Computed values

Q: What does scalar-relativistic r2SCAN give for an isolated pair of neutral H and Kr atoms (lowest electronic state found, spin-unrestricted)?
A: The spin-squared expectation value ⟨S²⟩ at 0.25 Å is 0.75, the spin-squared expectation value ⟨S²⟩ at 0.3 Å is 0.75, the spin-squared expectation value ⟨S²⟩ at 0.35 Å is 0.75, the spin-squared expectation value ⟨S²⟩ at 0.4 Å is 0.75, the spin-squared expectation value ⟨S²⟩ at 0.45 Å is 0.75 and the spin-squared expectation value ⟨S²⟩ at 0.5 Å is 0.75.

Q: What does r2SCAN-D4//ωB97X-D3(BJ) give for the gas-phase dissociative ionization e⁻ + Ni(O)H → NiH + O⁺ + 2 e⁻ (remark: not checked against measurements; a ground state's spin is unsure)?
A: The thermochemical threshold at 0 K is 17.22 eV.

Task: estimate the ωB97M-V/SMD//B3LYP-D4 with no outer waters result for the aqueous conversion of [NbOF4(H2O)]⁻ (distorted octahedral, singlet) to [NbOF4]⁻ (square pyramidal, singlet) (balanced by liquid water) (remark: not checked against measurements).
Answer: standard Gibbs free energy change at 25 °C 9.7 kJ/mol

Q: What does transition-state theory on rev-vdW-DF2//r2SCAN+rVV10 give for the reaction TaCl5 → TaCl4* + Cl* on bare W(110) surface (A = 1.13 nm², P = 10 Pa) (remark: this method missed its lab check on sticking probabilities; an upper limit; no saddle was found)?
A: The lg(r<sub>net</sub> / s⁻¹) per site, competing pathways excluded, T = 150 °C is 4.1, the lg(r<sub>net</sub> / s⁻¹) per site, competing pathways excluded, T = 250 °C is 4.1, the lg(r<sub>net</sub> / s⁻¹) per site, competing pathways excluded, T = 350 °C is 4.0 and the lg(r<sub>net</sub> / s⁻¹) per site, competing pathways excluded, T = 450 °C is 4.0.

Q: What does r2SCAN-D4//ωB97X-D3(BJ) give for the gas-phase dissociative ionization e⁻ + ZnMe2(PMe3) → ZnMe2⁺ + PMe3 + 2 e⁻ (remark: not checked against measurements)?
A: The thermochemical threshold at 0 K is 9.08 eV.

Task: estimate the DD-PBE0 on HSE06 geometries result for F on O's site next to a vacancy of Ga in beta-Ga2O3 (C2/m) (charge 0, spin 1, on the Ga site with 4 O at a mean 1.84 Å and the O site with 3 Ga at a mean 1.91 Å, about C1 symmetry, nucleus: Ga with 6 O at 1.89 to 2.03 Å, part of the defect, 3.69 Å from the atom with the most spin) (remark: the isotropic part lacks core polarization).
Answer: Fermi contact term for ⁶⁹Ga -45.4 MHz and b(⁶⁹Ga) (axial hf term, A∥ = a + 2b) -1.24 MHz

Task: estimate the ωB97M-V/SMD//B3LYP-D4 result for the third transition state in the aqueous cleavage of the Si-Si bond of Si(SiH3)2(OH)-SiH3 (a cluster model of silicon) by OH⁻ (3 further explicit waters, etchant at 1 mol/L, associative path; at this point: H transfer).
Answer: IAO-derived charge of the silicon center 1.07 e and intrinsic atomic orbital (IAO) charge of the departing silicon -0.03 e

Q: What does HSE06 on r2SCAN geometries give for an In atom (neighbours O at 2.13, 2.19, 2.20, 2.23 and 2.32 Å; nearest metal In at 3.06 Å; 1.85 Å from the defect) with the most spin in its sphere at an O vacancy (charge +1; the missing O was bonded to 3 In; nearest metals In at 1.9 Å, In at 2.0 Å, In at 2.1 Å, In at 3.5 Å and In at 3.8 Å) in amorphous In-Zn oxide (In:Zn = 5:1) (remark: a learned potential made the glass; it may ionize in a larger cell; this form is never the stable one in HSE06)?
A: The integrated s spin density within the atom's PAW sphere is 0.051 electrons, the on-site p spin magnetisation within the PAW radius is 0.032 electrons and the on-site d spin population (PAW sphere) is 0.008 electrons.

Task: estimate the r2SCAN+rVV10//rev-vdW-DF2 result for Ni(CH3NC(CH3)NCH2) adsorbed on Ni-terminated δ-Ni2Si(100) (axes b < a < c) (remark: the same calculation in rev-vdW-DF2 missed its lab check).
Answer: E<sub>f</sub> (vs. Ni(s), CH<sub>4</sub>(g), NH<sub>3</sub>(g), H<sub>2</sub>(g)) 3.90 eV

Task: estimate the HSE06+rVV10 on r2SCAN+rVV10 geometries result for single indium adatom on suspended monolayer HfS<sub>2</sub> (1T polytype) without defects (as adsorbed, periodic sheet model with 48 atoms) (remark: the spin state depends on the k-mesh).
Answer: highest occupied level relative to vacuum on the atom side -4.68 eV and energy of the lowest unoccupied state referenced to the atom-side vacuum level -4.44 eV

Q: What does PBEsol on r2SCAN+rVV10 geometries give for rutile TiO2 ((001) film at -0.5% biaxial strain, space group P42/mnm, the ideal rutile cell's axes a ≤ b) (remark: not checked against measurements)?
A: The mean Z*<sub>aa</sub>(Ti) is 6.35 e, the mean Born charge of titanium in the b direction is 6.35 e, the Born effective charge along c averaged over all Ti ions is 7.62 e, the mean Z*<sub>aa</sub>(O) is -3.17 e, the mean Born charge of oxygen in the b direction is -3.17 e and the Born effective charge along c averaged over all O ions is -3.81 e.

Task: estimate the PBEsol result for C randomly substituted for Si in CoSi (cobalt monosilicide) (P2<sub>1</sub>3) (defect-to-lattice-site ratio 3.1:100, corresponding to 6% of the silicon positions).
Answer: typical d<sub>NN</sub>(C–C) 3.61 Å, typical separation of C from its nearest Si neighbour 2.58 Å, typical separation of C from its nearest Co neighbour 1.96 Å, typical d<sub>NN</sub>(Si–Si) 2.68 Å, typical separation of Si from its nearest Co neighbour 2.28 Å and typical d<sub>NN</sub>(Co–Co) 2.66 Å